First-principles data

Task: estimate the GGA-PBEsol result for a Zn2Rh4Sr3(110) slab (space group C2/m) (8.0-Å-thick slab).
Answer: D(E) averaged from about 0.2 eV below to about 0.2 eV above E_F 0.882 states/eV per atom

Q: What does MS-PBEl give for a Rh2Cr(101) slab (space group I4/mmm) (12.9-Å-thick slab)?
A: The D(E) averaged from about 0.2 eV below to about 0.2 eV above E_F is 0.987 states/eV per atom.

Q: What does r²SCAN+rVV10 give for the (010) surface of ZrNbNiP (space group P21/m) (8.9 Å film)?
A: The D(E) averaged from about 0.2 eV below to about 0.2 eV above E_F is 0.903 states/eV per atom.

Task: estimate the r²SCAN+D3(BJ) result for the (10-10) surface of Hf3IrAl3Si2 (space group P-62m) (11.3 Å film).
Answer: D(E) averaged from about 0.2 eV below to about 0.2 eV above E_F 0.500 states/eV per atom

Q: What does r²SCAN give for a PtLaAs(11-20) slab (space group P-6m2) (8.7-Å-thick slab)?
A: The D(E) averaged from about 0.2 eV below to about 0.2 eV above E_F is 0.249 states/eV per atom.

Task: estimate the LDA result for a Zr3N2(11-20) slab (space group R3m) (8.0-Å-thick slab).
Answer: D(E) averaged from about 0.2 eV below to about 0.2 eV above E_F 0.806 states/eV per atom

Task: estimate the r²SCAN+rVV10 result for the (010) surface of Ni2AuAgSn4 (space group C2/m) (8.2 Å film).
Answer: D(E) averaged from about 0.2 eV below to about 0.2 eV above E_F 0.627 states/eV per atom

Q: What does r²SCAN give for the (100) surface of TaNb5W2 (space group I4/mmm) (11.4 Å film)?
A: The D(E) averaged from about 0.2 eV below to about 0.2 eV above E_F is 0.993 states/eV per atom.

Q: What does GGA-PBEsol give for a ZnCaSi(11-20) slab (space group P63/mmc) (4.2-Å-thick slab)?
A: The D(E) averaged from about 0.2 eV below to about 0.2 eV above E_F is 0.223 states/eV per atom.

Task: estimate the HSE result for AgNi2La2 (space group P4/mbm).
Answer: D(E) averaged from about 0.2 eV below to about 0.2 eV above E_F 0.542 states/eV per atom

Task: estimate the LDA result for a (001) slab of ZnRh2La2 (around 12 Å in thickness, indices relative to the ordered structure's axes, outermost Rh exchanged for Pt).
Answer: D(E) averaged from about 0.2 eV below to about 0.2 eV above E_F 0.754 states/eV per atom

Q: What does r²SCAN+rVV10 give for an AlCa2Sr(110) slab (space group P4mm) (5.4-Å-thick slab) (remark: doubtful)?
A: The D(E) averaged from about 0.2 eV below to about 0.2 eV above E_F is 0.887 states/eV per atom.

Q: What does r²SCAN give for SnZr2 (space group P4/nmm)?
A: The D(E) averaged from about 0.2 eV below to about 0.2 eV above E_F is 0.735 states/eV per atom.

Q: What does GGA-PBEsol give for a BiCuO3(100) slab (space group Pnma) (9.9-Å-thick slab)?
A: The D(E) averaged from about 0.2 eV below to about 0.2 eV above E_F is 0.484 states/eV per atom.

Q: What does r²SCAN give for a Sn6Rh4La(001) slab (space group I-42m) (9.6-Å-thick slab)?
A: The D(E) averaged from about 0.2 eV below to about 0.2 eV above E_F is 0.492 states/eV per atom.

Q: What does v2-sregTM give for a (110) film of ZrTiPd2 (about 13 Å thick (on the ordered crystal's own axes), with Pt for the outermost Pd)?
A: The D(E) averaged from about 0.2 eV below to about 0.2 eV above E_F is 0.956 states/eV per atom.

Q: What does GGA-PBEsol give for the (010) surface of Se (space group Cmcm) (7.8 Å film) (remark: doubtful)?
A: The D(E) averaged from about 0.2 eV below to about 0.2 eV above E_F is 0.519 states/eV per atom.

Q: What does GGA-PBEsol give for a (10-10) slab of AlLa6Sb2 (around 7 Å in thickness, indices relative to the ordered structure's axes, outermost La exchanged for Lu) (remark: doubtful)?
A: The D(E) averaged from about 0.2 eV below to about 0.2 eV above E_F is 1.662 states/eV per atom.

Q: What does GGA-PBEsol give for a ZnSr2GeN(010) slab (space group P21/m) (5.6-Å-thick slab)?
A: The D(E) averaged from about 0.2 eV below to about 0.2 eV above E_F is 0.283 states/eV per atom.

Q: What does GGA-PBEsol give for a NiV5(010) slab (space group Cmmm) (12.0-Å-thick slab)?
A: The D(E) averaged from about 0.2 eV below to about 0.2 eV above E_F is 1.555 states/eV per atom.

Task: estimate the HSE result for Y2ZrP3 (space group I4/mmm).
Answer: D(E) averaged from about 0.2 eV below to about 0.2 eV above E_F 0.221 states/eV per atom

Task: estimate the GGA-PBEsol result for a (10-10) film of K2AlF6 (about 10 Å thick (on the ordered crystal's own axes), with Rb for the outermost K).
Answer: D(E) averaged from about 0.2 eV below to about 0.2 eV above E_F 1.534 states/eV per atom

Task: estimate the GGA-PBEsol result for the (100) surface of ScRhCoSi2 (space group I-4m2) (7.7 Å film).
Answer: D(E) averaged from about 0.2 eV below to about 0.2 eV above E_F 0.627 states/eV per atom

Q: What does HSE give for a (100) slab of Au3BaGe (around 12 Å in thickness, indices relative to the ordered structure's axes, outermost Au exchanged for Ag)?
A: The D(E) averaged from about 0.2 eV below to about 0.2 eV above E_F is 0.401 states/eV per atom.

Task: estimate the BEEF-vdW result for Ir7Rh2 (space group P-31m).
Answer: D(E) averaged from about 0.2 eV below to about 0.2 eV above E_F 1.056 states/eV per atom

Task: estimate the r²SCAN+rVV10 result for a two-dimensional structure of SnWS4 (space group Cm) (3 monolayers).
Answer: D(E) averaged from about 0.2 eV below to about 0.2 eV above E_F 0.257 states/eV per atom

Q: What does HISS give for ZrAu2Al2 (space group P4/nmm)?
A: The D(E) averaged from about 0.2 eV below to about 0.2 eV above E_F is 0.303 states/eV per atom.

Q: What does GGA-PBEsol give for CoMoNbTi (space group Imm2)?
A: The D(E) averaged from about 0.2 eV below to about 0.2 eV above E_F is 1.147 states/eV per atom, the average band velocity magnitude at E_F is 2.839 10⁵ m/s, the Hill-averaged shear modulus G_H is 64.24 GPa, the Young's modulus E in the Hill approximation is 174.3 GPa, the Poisson's ratio (Voigt–Reuss–Hill average) is 0.357 and the longitudinal wave velocity of the polycrystalline aggregate is 5.867 km/s.

Q: What does GGA-PBEsol give for a NiPd3Fe4(010) slab (space group C2/m) (5.4-Å-thick slab)?
A: The D(E) averaged from about 0.2 eV below to about 0.2 eV above E_F is 0.973 states/eV per atom, the DOS spin polarization near E_F is -67.56 % and the largest local spin magnetic moment μ_spin is 3.132 μ_B.

Q: What does GAM give for a NbVO4(100) slab (space group Cmm2) (13.1-Å-thick slab)?
A: The D(E) averaged from about 0.2 eV below to about 0.2 eV above E_F is 0.647 states/eV per atom, the DOS spin polarization near E_F is 31.39 % and the largest local spin magnetic moment μ_spin is 1.790 μ_B.

Task: estimate the GGA-PBEsol result for AlYSi (space group P-62m).
Answer: D(E) averaged from about 0.2 eV below to about 0.2 eV above E_F 0.322 states/eV per atom

Q: What does r²SCAN give for an In2Mg(10-10) slab (space group P-62m) (9.7-Å-thick slab) (remark: doubtful)?
A: The D(E) averaged from about 0.2 eV below to about 0.2 eV above E_F is 0.515 states/eV per atom.